First-principles data

When neutral antisite copper on the gallium sublattice in CuGaAl [#216] (24-atom cell, from the pure elements) is calculated with PET-MAD-S 1.6 (machine-learned potential), the formation energy is 0.78 eV.